[r2SCAN+rVV10] (100)-oriented Si0.5Ge0.5 with a bare surface (tilted dimers, p(2×2) superstructure), surface Ge atom (bonded to 3 Si, and to Al of the adsorbate; 0.3 Å below the adsorbate-free surface's top heavy atom) beside reacted AlMe3 (split into C2H6Al (on Ge and Si) and CH3 (on Si)), coverage 0.82 per nm² (remark: one random arrangement of the alloy; other products may be lower): distance from Ge to its nearest bonded Si neighbour = 2.42 Å, d_max(Ge–Si) = 2.57 Å, substrate–adsorbate bond distance d(Ge–Al) = 2.40 Å